Calculated properties

We ran r2SCAN+D4 on triclinic AgCuZnSiTe3Se (P1, No. 1) and found that its alloy formation enthalpy from the I-4 parent compounds AgCuZnSiSe4 and AgCuZnSiTe4 is 10.61 meV per atom.